LuMn3B2 (P6/mmm) was studied in DFT-r2SCAN, where its mean atomic volume equals 11.9 Å³ per atom. Within r²SCAN+rVV10, Bi2 Li3 Pt2 (No. 115) is found to have a frequency of the highest optical mode at q = 0 neglecting LO–TO splitting of 374 cm^-1. Cr1 Li1 Ni2 O4 (No. 139) was studied in r²SCAN+U, where its largest atomic magnetic moment equals 2.44 μB, its magnetic polarization J equals 0.00 T and its energy change from FM to the most stable non-FM ordering equals -97 meV per magnetic atom. Be1 Cs1 F3 (No. 221) was studied in DFT-r2SCAN, where its magnetic moment equals 0.00 μB per atom. Ca1 H6 Sc1 Tc1 (No. 216) was studied in DFT-PBEsol, where its isochoric thermal pressure coefficient γ<sub>V</sub> at 300 K calculated with PBEsol equals 5.71 MPa/K. Within DFT-r2SCAN, Ba1 P2 Pb2 (No. 160) is found to have a formation energy of -0.62 eV atom⁻¹. Cs2BaF4 (I4/mmm) was studied in DFT-r2SCAN, where its high-frequency dielectric constant equals 2.15. AlVO4 (P3121) was studied in DFT-r2SCAN (remark: without LO-TO splitting), where its highest optical phonon frequency at Γ equals 1041 cm^-1.